Calculated properties

Calculations on the 121Sb Mössbauer resonance in tetragonal Sc5Cu2Sb in I4/mcm with r2SCAN yield a Sb isomer shift δ (vs. InSb) of 1.86 mm/s, a Sb quadrupole coupling constant of 2.13 mm/s, a principal EFG component Vzz at the Sb site of -4.86 ×10²¹ V/m² and an asymmetry parameter of the electric field gradient at Sb of 0.00.
With r2SCAN, we obtain for tetragonal AcCuGa6 in P4/mmm an electron occupation of the 6d subshell per actinium atom of 2.2, an actinium 6d band centre (filled states only, Fermi level at zero) of -3.35 eV, an electron occupation of the 5f subshell per actinium atom of 0.5, an actinium 5f band centre (filled states only, Fermi level at zero) of -3.20 eV, an electron occupation of the 3d subshell per copper atom of 9.7 and a copper 3d band centre (filled states only, Fermi level at zero) of -3.76 eV.
Calculations on rhombohedral LaIrZnAl in R3m with r2SCAN yield a net magnetic moment μ of 0.1 μ_B/atom.
With HSE06, we obtain for orthorhombic Rb7H5Se in Cmcm a theoretical direct gap Eg^dir of 3.07 eV and a theoretical SOC-corrected band gap of 3.04 eV.
Calculations on Zr3Te2 in I4/mmm with r2SCAN+rVV10 yield a g(EF) of 0.37 per eV per atom.
Calculations on monoclinic PbPaCl6 in C2/m with r2SCAN+rVV10 yield an avg. Bader charge (Pb) of 1.38 e, an avg. Bader charge (Pa) of 2.49 e and an avg. Bader charge (Cl) of -0.65 e.
Calculations on triclinic C16H36N4NiO4P2S4 in P-1 with HSE06 yield a theoretical energy band gap of 3.4 eV.
With r2SCAN, we obtain for Ca2Ga5Ge in Cmcm an absorptive part of the interband relative permittivity at 0.5 eV of 53, an absorptive part of the interband relative permittivity at 0.75 eV of 36, an absorptive part of the interband relative permittivity at 1 eV of 37, an absorptive part of the interband relative permittivity at 1.25 eV of 29, an absorptive part of the interband relative permittivity at 1.5 eV of 29 and an absorptive part of the interband relative permittivity at 2 eV of 29.
With r2SCAN, we obtain for rhombohedral Hf3V8Mo in R3m a net magnetic moment μ of 0.3 μ_B/atom.
Calculations on Rb4AgU3S8 in R-3m with r2SCAN+rVV10 yield an atomic volume of 27 Å^3/atom.
Calculations on Sr3Mn2RhO9 in P-3m1 with r2SCAN+U yield an on-site magnetic moment m_Mn of 2.72 μB and an on-site magnetic moment m_Rh of 0.79 μB.
Calculations on monoclinic In4(P2S6)3 in P21/c with HSE06 yield a theoretical energy band gap of 2.5 eV.
Calculations on NdCuSn in P63mc with r2SCAN (remark: 4f levels left out) yield a theoretical SOC-corrected band gap of 0.00 eV.
Calculations on orthorhombic Sr3Au2Ga3 in Cmcm with r2SCAN yield an avg. Bader charge (Sr) of 1.38 e, an avg. Bader charge (Au) of -1.31 e and an avg. Bader charge (Ga) of -0.51 e.
Calculations on trigonal ScPd3Ga2 in P-3m1 with r2SCAN yield a formation energy of -0.8 eV/atom.
With r2SCAN+rVV10, we obtain for hexagonal GdUH2I4 in P-6m2 an effective mass of electrons in the (001) plane of 1.3 m_0 and an electron effective mass along the c axis of 32 m_0.
Calculations on monoclinic C8H12ClN3O3S in P21 with r2SCAN+rVV10 yield an electron occupation of the 2p subshell per carbon atom of 2.5, a band center ε_2p − E_VBM of occupied C states of -6.02 eV, an electron occupation of the 1s subshell per hydrogen atom of 0.6, a band center ε_1s − E_VBM of occupied H states of -6.40 eV, an electron occupation of the 2p subshell per oxygen atom of 4.6 and a band center ε_2p − E_VBM of occupied O states of -4.02 eV.
Calculations on orthorhombic Co5RuAl6 in Cmmm with r2SCAN yield a Co–Al nearest-neighbor distance of 2.44 Å and a Ru–Al nearest-neighbor distance of 2.49 Å.
With r2SCAN+U shifted to the HSE06 gap, we obtain for orthorhombic UBrF2 in Cmcm a refractive index n (λ → ∞) of 1.85, an ε_inf of 3.44, a 589 nm refractive index of 1.90, a Δn (long-wavelength limit) of 0.171, a birefringence value (Δn) at λ = 589 nm of 0.193 and an Abbe value of 25.
With r2SCAN, we obtain for tetragonal Mg2In9Bi in P4/mmm a Fermi-level density of states g(EF) in the presence of SOC of 0.42 per eV per atom.
With r2SCAN, we obtain for CaPt5Si2 in Immm a formation energy of -0.9 eV/atom.
With HSE06, we obtain for cubic Ba2LaSbO6 in Fm-3m a theoretical energy band gap of 5.8 eV.
Calculations on rhombohedral RbSrBr3 in R-3 with r2SCAN+rVV10 yield an energy above the hull (EAH) of 54 meV per atom, a cohesive energy Ec of 3.66 eV/atom and a volumetric mass density of 3.38 g/cm3.
With r2SCAN, we obtain for Ta4InSnC2 in P-6m2 an unscreened Drude plasma energy of 4.90 eV, a lowest unscreened intraband plasma energy over electric-field directions of 2.15 eV, a lowest volume plasmon energy Ep of 19.03 eV, a plasmonic quality factor −ε1/ε2 at 633 nm of 0.03, an αs (opaque sample) of 41 % and a visible light transmittance of a 10 nm film of 29 %.